LDA predicts that a neutral C-site vacancy (site 3 of 4) in C4 Ge7 Si3 (space group Cm, no. 8) (supercell of 42 atoms) has a density of states within about 0.4 eV of the Fermi energy of 0.235 states/eV per atom.
vdW-DF-cx predicts that a neutral N-site vacancy (site 3 of 3) in N5 Ta1 W4 (space group P6̄m2, no. 187) (supercell of 40 atoms) has a density of states within about 0.4 eV of the Fermi energy of 0.404 states/eV per atom.